DFT results

When Zr6CN3 (C2) is calculated with LDA (remark: doubtful: it includes the strain energy of another functional's geometry), the formation energy referenced to the Immm phases of Zr3N2 and Zr3C2 is -18.04 meV/atom.